With mBEEF, we obtain for the titanium vanadium carbide Ti5VC3 (Cmmm) a density of states within about 0.4 eV of the Fermi energy of 0.613 states/eV per atom.